Simulation summary

A C atom (bonded to 2 H, C and Si) of intact adsorbed (3-aminopropyl)triethoxysilane on SiO<sub>2</sub> (amorphous, 4.1 surface F per nm²) (surface coverage 0.69 nm⁻²) was studied in r2SCAN ΔSCF on r2SCAN+rVV10 geometries (remark: not checked against measurements; one small patch, and a learned potential made the glass; the surface is metastable, as it has a lower form), where its core-level C 1s binding-energy shift (relative to C bonded to 2 H, C and Si in gaseous APTES) equals 0.40 eV, its initial-state part of the C 1s shift (relative to C bonded to 2 H, C and Si in gaseous APTES) equals 1.20 eV and its final-state (screening) part of the C 1s shift (relative to C bonded to 2 H, C and Si in gaseous APTES) equals -0.80 eV. Within r2SCAN on HSE06 geometries, Zr on Hf's site next to interstitial O in monoclinic HfO2 [P21/c] (charge -1, spin 1/2, about C1 symmetry, nucleus: O with 2 Hf at 2.04 to 2.14 Å and 1 Zr at 2.06 Å, 2.52 Å from the atom with the most spin) (remark: this charge is never the stable one; in a test radical the isotropic part was over 25% off the all-electron value) is found to have an isotropic ¹⁷O hyperfine coupling a of -9.64 MHz and an axial ¹⁷O hyperfine coupling b (A∥ = a + 2b) of -6.53 MHz. Within hybrid DFT (HSE06), Ge replacing Al next to Ca replacing Al in w-AlN (charge +1, spin 1/2, about C1 symmetry, nucleus: Al with 4 N at 1.86 to 1.90 Å, 1.9 Å from the atom with the most spin, the higher in isotropic coupling's size of 2 such) (remark: the isotropic part lacks core polarization) is found to have an isotropic ²⁷Al hyperfine coupling a of -27.6 MHz and an axial ²⁷Al hyperfine coupling b (A∥ = a + 2b) of 0.84 MHz. The band of the skeletal bend at CH bonded to two C and Hf (mixed with the antisymmetric Hf-C stretch of CH bonded to two C and Hf; skeletal bend at C bonded to three C and Hf; the 3rd highest in wavenumber of 3 such; one mode per cell) at the reacting site after the step Si-H* + Hf(MeCp)2Me(OMe) → Si-Hf(MeCp)2(OMe)* + CH4 on H-passivated Si(100)-2×1 surface made up of H–Si–Si–H dimers (1.2 nm² supercell) was studied in r2SCAN+rVV10 (remark: not checked against measurements; the product may have lower forms), where its infrared intensity (per cell, field normal to the surface) equals 0.1 km/mol.